First-principles data

Ta₆W (space group C2/m, No. 12) by r²SCAN -> unscreened plasma energy of free electrons 6.80 eV, least unscreened plasma energy over polarisations 5.90 eV, lowest plasmon 23.06 eV, plasmonic quality −ε1/ε2 at 633 nm 0.10, sunlight absorbed by an opaque piece 34 %, daylight through a 10 nm film 33 %
Cu₃Ag (space group P1̄, No. 2) by r²SCAN -> unscreened plasma energy of free electrons 8.64 eV, least unscreened plasma energy over polarisations 8.41 eV, plasmonic quality −ε1/ε2 at 633 nm 1.7, sunlight absorbed by an opaque piece 18 %, daylight through a 10 nm film 44 %, width of hyperbolic range 0.00 eV
RhS₂Br₁₂ (space group R3̄m, No. 166) by r²SCAN+rVV10 -> unscreened plasma energy of free electrons 1.16 eV, least unscreened plasma energy over polarisations 1.08 eV, lowest plasmon 4.61 eV, width of clear window above plasmon 0.00 eV, sunlight absorbed by an opaque piece 75 %, daylight through a 10 nm film 49 %
Sc₂Ni₃Zn₂ (space group R3̄m, No. 166) by r²SCAN -> unscreened plasma energy of free electrons 4.15 eV, least unscreened plasma energy over polarisations 3.74 eV, lowest plasmon 12.24 eV, sunlight absorbed by an opaque piece 43 %, daylight through a 10 nm film 27 %, width of hyperbolic range 0.00 eV
LaIr4Se8 (space group R-3m) by r²SCAN -> unscreened plasma energy of free electrons 1.62 eV, least unscreened plasma energy over polarisations 1.30 eV, lowest plasmon 0.87 eV, width of clear window above plasmon 0.00 eV, sunlight absorbed by an opaque piece 66 %, daylight through a 10 nm film 35 %
Ca₂Cu₅Zn₄ (space group Fmmm, No. 69) by r²SCAN -> unscreened plasma energy of free electrons 5.16 eV, least unscreened plasma energy over polarisations 4.67 eV, lowest plasmon 11.07 eV, plasmonic quality −ε1/ε2 at 633 nm 1.3, sunlight absorbed by an opaque piece 26 %, daylight through a 10 nm film 39 %
Y₂RuPt₃Ge₄ (space group P4̄m2, No. 115) by r²SCAN -> unscreened plasma energy of free electrons 4.04 eV, least unscreened plasma energy over polarisations 2.05 eV, lowest plasmon 17.57 eV, plasmonic quality −ε1/ε2 at 633 nm 0.18, sunlight absorbed by an opaque piece 44 %, daylight through a 10 nm film 29 %
Au2HfAl (space group P63/mmc) by r²SCAN -> unscreened plasma energy of free electrons 3.74 eV, least unscreened plasma energy over polarisations 3.33 eV, lowest plasmon 13.31 eV, sunlight absorbed by an opaque piece 49 %, daylight through a 10 nm film 26 %, width of hyperbolic range 0.00 eV
La₂ScPt₃Ge₄ (space group P4̄m2, No. 115) by r²SCAN -> unscreened plasma energy of free electrons 3.60 eV, least unscreened plasma energy over polarisations 1.95 eV, lowest plasmon 14.06 eV, sunlight absorbed by an opaque piece 47 %, daylight through a 10 nm film 31 %, width of hyperbolic range 0.00 eV
Ti₃V₂Zn (space group P4/mmm, No. 123) by r²SCAN -> unscreened plasma energy of free electrons 1.80 eV, lowest plasmon 15.52 eV, sunlight absorbed by an opaque piece 47 %, daylight through a 10 nm film 24 %, width of hyperbolic range 0.00 eV, mean interband ε2 from 800 to 2500 nm 33
CaCu₆Ga₁₂ (space group R3̄m, No. 166) by r²SCAN -> unscreened plasma energy of free electrons 4.89 eV, least unscreened plasma energy over polarisations 4.03 eV, lowest plasmon 14.06 eV, plasmonic quality −ε1/ε2 at 633 nm 1.0, sunlight absorbed by an opaque piece 21 %, daylight through a 10 nm film 13 %
Ir₂PdSn₄ (space group R3̄m, No. 166) by r²SCAN -> unscreened plasma energy of free electrons 5.52 eV, least unscreened plasma energy over polarisations 3.28 eV, lowest plasmon 15.83 eV, plasmonic quality −ε1/ε2 at 633 nm 0.13, sunlight absorbed by an opaque piece 41 %, daylight through a 10 nm film 31 %